[r2SCAN+U] SrCoRhO6 (P1): bulk modulus = 108 GPa
[r2SCAN+rVV10] C11H20Cl3GaN2 (P-1): distance to the next valence band = 0.01 eV
[r2SCAN+U] KPu2I6 (P-31m): mean Bader charge (K) = 0.86 e, mean Bader charge (Pu) = 1.65 e, mean Bader charge (I) = -0.69 e
[r²SCAN] CaRh2PdC (P4/mmm): states at the Fermi level per eV per atom of its element (Ca 3d) = 0.064, states at the Fermi level per eV per atom of its element (Rh 4d) = 0.14, states at the Fermi level per eV per atom of its element (Pd 4d) = 0.17, states at the Fermi level per eV per atom of its element (C 2p) = 0.18
[r²SCAN] niobium oxyphosphate (Pnma): mean Bader basin volume (Nb) = 9.1 Å³, mean Bader basin volume (P) = 2.7 Å³, mean Bader basin volume (O) = 15.9 Å³
[r²SCAN] Ti2GeN (R-3m): mean interband ε2 from 800 to 2500 nm = 38
[r2SCAN+U] MnTa2O6 (P42/mnm): formation energy = -2.99 eV per atom
[r²SCAN] MgPt6In (P4/mmm): volume = 15.7 Å³ per atom
[r2SCAN+U] BiNiPuO6 (P-31c): sizes of spin moments (with spin-orbit coupling, Ni) = 1.67 μB, sizes of spin moments (with spin-orbit coupling, Pu) = 1.19 μB
[r²SCAN] MgRhZn4 (F-43m): electrons per atom (filled shells, Rh 4d) = 8.9, band centre from the Fermi level (filled shells, Rh 4d) = -1.73 eV, electrons per atom (filled shells, Zn 3d) = 10, band centre from the Fermi level (filled shells, Zn 3d) = -7.60 eV
[r²SCAN] K5NaO3 (C2/m): electron mass (at 18° from the normal to the bc plane) = 0.49 m_e, electron mass (across that direction) = 0.41 m_e
[r²SCAN] LiBiPd2O4 (P4/nmm): mean Bader charge (Li) = 0.89 e, mean Bader charge (Bi) = 1.71 e, mean Bader charge (Pd) = 0.84 e, mean Bader charge (O) = -1.07 e
[r²SCAN] Y2ScP3 (I4/mmm): interband ε2 (0.5 eV) = 1.2, interband ε2 (0.75 eV) = 1.0, interband ε2 (1 eV) = 6.6, interband ε2 (1.25 eV) = 12, interband ε2 (1.5 eV) = 13, interband ε2 (2 eV) = 12
[r²SCAN] Ta4AlGe (P4/mcc): states at the Fermi level per eV per atom of its element (Ta 5d) = 0.67, states at the Fermi level per eV per atom of its element (Al 3p) = 0.059, states at the Fermi level per eV per atom of its element (Ge 4s) = 0.011, states at the Fermi level per eV per atom of its element (Ge 4p) = 0.051
[r2SCAN+rVV10 shifted to the HSE06 gap] KCaRuCl6 (P-31c): calculated onset above band gap = 0.05 eV, onset of direct absorption at 10 per μm = 4.22 eV, direct absorption at 589 nm = 0.00 per μm, efficiency of an ideal solar cell 0.5 μm thick by direct absorption = 7.6 %
[r2SCAN+rVV10] AgTcH2F8 (P-1): nearest neighbours (H–F) = 0.96 Å, nearest neighbours (Tc–F) = 1.84 Å, nearest neighbours (Ag–F) = 2.44 Å